ordered CsAl$_{0.5}$Ga$_{0.5}$H$_{2}$ (space group Pm)
functional: optB88-vdW
remark: doubtful: it includes the strain energy of another functional's geometry
ΔE$_{mix}$ vs. Cmcm CsAlH$_{2}$ and Cmcm CsGaH$_{2}$: -6.049 meV atom⁻¹